DFT results

Y4AuS3 in Cmmm
functional: r2SCAN meta-GGA
formation energy: -1.90 eV/atom

La4Sn2P in C2/m, #12
functional: r2SCAN meta-GGA
formation energy: -1.08 eV/atom

Ba8Sr2Au in C2/m
functional: r2SCAN meta-GGA
formation energy: -0.18 eV/atom

BaIr2AsP in I4mm, #107
functional: r2SCAN meta-GGA
formation energy: -0.88 eV/atom

Zr3TaC2N2 in R-3m
functional: r2SCAN meta-GGA
formation energy: -1.43 eV/atom

Bi4CrS7 in C2/m
functional: r2SCAN meta-GGA
formation energy: -0.49 eV/atom

Li3Bi2ScS6 in C2/m
functional: r2SCAN meta-GGA
formation energy: -1.23 eV/atom

Eu2MgTaO6 in P21/c, #14
functional: r2SCAN meta-GGA
formation energy: -3.31 eV/atom

Y6Cu5Au in Cmmm, #65
functional: r2SCAN meta-GGA
formation energy: -0.34 eV/atom

KPuO2 in R-3m, #166
functional: r²SCAN+U
formation energy: -2.79 eV/atom

Y3Mg4Cu2 in C2/m, #12
functional: r2SCAN meta-GGA
formation energy: -0.07 eV/atom

Y2Mg3Cu in P63/mmc, #194
functional: r2SCAN meta-GGA
formation energy: -0.07 eV/atom

Rb2Tl3NpO6 in C2/m, #12
functional: r2SCAN meta-GGA
formation energy: -1.81 eV/atom

type-I clathrate Si
functional: r2SCAN meta-GGA
formation energy: 0.09 eV/atom

AuGaS2 in R-3m
functional: r2SCAN meta-GGA
formation energy: -0.49 eV/atom

YMg4Pt5 in P4/mmm
functional: r2SCAN meta-GGA
formation energy: -0.94 eV/atom

K3P11 in Pbcn, #60
functional: r²SCAN+rVV10
formation energy: -0.37 eV/atom

Ni3P in P42/n
functional: r2SCAN meta-GGA
formation energy: -0.42 eV/atom
experiment: Ni3P (I-4): formation enthalpy = -50.2 kcal/mol (298 K)

Na3Cu(CO3)(PO4) in P21/m, #11
functional: r2SCAN meta-GGA
formation energy: -1.95 eV/atom

Y3MgCu3 in Cmcm, #63
functional: r2SCAN meta-GGA
formation energy: -0.19 eV/atom

CaMg5Se6 in C2/m, #12
functional: r2SCAN meta-GGA
formation energy: -1.59 eV/atom

ScIn3F6 in Fmmm, #69
functional: r2SCAN meta-GGA
formation energy: -2.69 eV/atom

SnGeS2 in Pmc21, #26
functional: r²SCAN+rVV10
formation energy: -0.39 eV/atom

Hf2Zn3Al in Fmmm, #69
functional: r2SCAN meta-GGA
formation energy: -0.35 eV/atom